Simulation summary

According to MACE-MPA-0 (machine-learned potential), NaLiTa₂S₆ in Cmmm has a lowest optical phonon at the zone centre (negative if imaginary) of -183.2 cm⁻¹. At the SevenNet-0 (machine-learned potential) level, Sn₂GeSiO₈ in P2 shows a lowest optical phonon at the zone centre (negative if imaginary) of 140.0 cm⁻¹. According to PBEsol, Cu₂SnBi in P6̄m2 has a lowest optical phonon at the zone centre (negative if imaginary) of 86.25 cm⁻¹. According to MACE-MPA-0+D3(BJ) (machine-learned potential), Al₃P₂As in I4̄m2 has a lowest optical phonon at the zone centre (negative if imaginary) of 113.1 cm⁻¹.